Simulation summary

orthorhombic silver sulphate (Fddd) was studied in DFT-r2SCAN, where its specific heat cv at 298 K equals 0.408 J g⁻¹ K⁻¹.
Within DFT-r2SCAN, Mg2SeS (P3m1) is found to have a specific heat cv at 298 K of 0.561 J g⁻¹ K⁻¹.
Within r2SCAN+U, Sr2Mn2SnO8 (C2/m) is found to have a specific heat cv at 298 K of 0.464 J g⁻¹ K⁻¹.
Within DFT-r2SCAN, GaSi3C3N (Pm) is found to have a specific heat cv at 298 K of 0.559 J g⁻¹ K⁻¹.
Within r2SCAN+rVV10, ordered Hg0.5Zn0.5Se (Pna2_1) is found to have a specific heat cv at 298 K of 0.226 J g⁻¹ K⁻¹.
Within DFT-r2SCAN, Sc4N2S3 (C2/m) is found to have a specific heat cv at 298 K of 0.609 J g⁻¹ K⁻¹.
CaFeSn2O6 (P4_2/nmc) was studied in r2SCAN+U, where its specific heat cv at 298 K equals 0.455 J g⁻¹ K⁻¹.
K3BAs2 (C2/c) was studied in r2SCAN+rVV10, where its specific heat cv at 298 K equals 0.489 J g⁻¹ K⁻¹.
RbBaPS4 (Pnma) was studied in r2SCAN+rVV10, where its specific heat cv at 298 K equals 0.406 J g⁻¹ K⁻¹.
DyOF (R-3m) was studied in DFT-r2SCAN, where its specific heat cv at 298 K equals 0.314 J g⁻¹ K⁻¹.
Within r2SCAN+rVV10, Na2MnTe2 (Ibam) is found to have a specific heat cv at 298 K of 0.339 J g⁻¹ K⁻¹.
Within r2SCAN+rVV10, Ba2MgSbAs (Cmc21) is found to have a specific heat cv at 298 K of 0.243 J g⁻¹ K⁻¹.
MnCr2O8 (P-3) was studied in r2SCAN+U+rVV10, where its specific heat cv at 298 K equals 0.665 J g⁻¹ K⁻¹.
Within DFT-r2SCAN, ZnBeGe2N4 (I-4) is found to have a specific heat cv at 298 K of 0.470 J g⁻¹ K⁻¹.
NaEr(SO4)2 (P2_1/m) was studied in DFT-r2SCAN, where its specific heat cv at 298 K equals 0.516 J g⁻¹ K⁻¹.
Within DFT-r2SCAN, Cu4MnSi2S7 (C2) is found to have a specific heat cv at 298 K of 0.518 J g⁻¹ K⁻¹.
Within DFT-r2SCAN, Sr3Ag2Fe2O5Se2 (I4/mmm) is found to have a specific heat cv at 298 K of 0.374 J g⁻¹ K⁻¹.
orthorhombic zinc chloride was studied in r2SCAN+rVV10, where its specific heat cv at 298 K equals 0.510 J g⁻¹ K⁻¹.
Within DFT-r2SCAN, CuTaO3F (P-1) is found to have a specific heat cv at 298 K of 0.371 J g⁻¹ K⁻¹.
Sn(SO4)2·2H2O (P2_1/c) was studied in r2SCAN+rVV10, where its specific heat cv at 298 K equals 0.662 J g⁻¹ K⁻¹.
Within r2SCAN+U, FeV(PO4)2F2 (P-1) is found to have a specific heat cv at 298 K of 0.702 J g⁻¹ K⁻¹.
Within DFT-r2SCAN, Sr3VO6 (Cmc2_1) is found to have a specific heat cv at 298 K of 0.493 J g⁻¹ K⁻¹.
Within r2SCAN+rVV10, Ca2CdSb2 (Pnma) is found to have a specific heat cv at 298 K of 0.277 J g⁻¹ K⁻¹.
Within DFT-r2SCAN, Ca3GaN3 (Cmcm) is found to have a specific heat cv at 298 K of 0.619 J g⁻¹ K⁻¹.
Within DFT-r2SCAN, mullite-type Bi2Al4O9 is found to have a specific heat cv at 298 K of 0.392 J g⁻¹ K⁻¹.
orthorhombic ε-gallium(III) oxide was studied in DFT-r2SCAN, where its specific heat cv at 298 K equals 0.490 J g⁻¹ K⁻¹.
Na2WTe4O12 (C2/c) was studied in DFT-r2SCAN, where its specific heat cv at 298 K equals 0.399 J g⁻¹ K⁻¹.
Within DFT-r2SCAN, Er3CrS6 (Pnnm) is found to have a specific heat cv at 298 K of 0.304 J g⁻¹ K⁻¹.
barium arsenate (Ba3(AsO4)2) (R-3m) was studied in DFT-r2SCAN, where its specific heat cv at 298 K equals 0.368 J g⁻¹ K⁻¹.
Within DFT-r2SCAN, lanthanum fluoride selenide (LaSeF) (P-6m2) is found to have a specific heat cv at 298 K of 0.295 J g⁻¹ K⁻¹.
Ba2HOAt (C2/m) was studied in r2SCAN+rVV10, where its specific heat cv at 298 K equals 0.206 J g⁻¹ K⁻¹.
Within r2SCAN+U, BaCo(SO4)2 (P-1) is found to have a specific heat cv at 298 K of 0.512 J g⁻¹ K⁻¹.